Calculated properties

vapor-phase ligand metathesis of ScBr3 with In(CH3)3 giving Sc(CH3)Br2 and In(CH3)2Br by ωB97X-D3(BJ) -> length of the reacting Sc–Br bond in the first reactant 2.41 Å, first-reactant Mayer bond order for the Sc–Br bond that undergoes reaction 1.12, Sc partial charge in the first reactant (Hirshfeld scheme) 0.59 e, R_In–C (reacting bond in reactant 2) 2.15 Å, Mayer bond order of the second reactant's reacting indium–carbon bond 1.03, Hirshfeld atomic charge q(In) in the second reactant 0.60 e
protolytic cleavage of a ligand from ScBr3 by CH3CH(CH3)OH yielding Sc(CH3CH(CH3)O)Br2 and HBr in the gas phase by ωB97X-D3(BJ) -> length of the reacting Sc–Br bond in the first reactant 2.41 Å, first-reactant Mayer bond order for the Sc–Br bond that undergoes reaction 1.12, Sc partial charge in the first reactant (Hirshfeld scheme) 0.59 e, R_H–O (reacting bond in reactant 2) 0.96 Å, Mayer bond order of the second reactant's reacting hydrogen–oxygen bond 0.98